Computed values

At the PBEsol ΔSCF on r2SCAN+rVV10 geometries level, a surface In atom (bonded to 3 As, and to S of the adsorbate; 0.2 Å below the adsorbate-free surface's top heavy atom) beside the adsorbed product of the step H2S → SH* + H* (H2S dissociates at a bond to H) on bare (110) face of InAs (adsorbed at an areal density of 0.64/nm²) (remark: its lab check passed, but had no case like this; the product may have lower forms) shows an In 3d5/2 core-level shift with respect to the substrate line of -0.03 eV.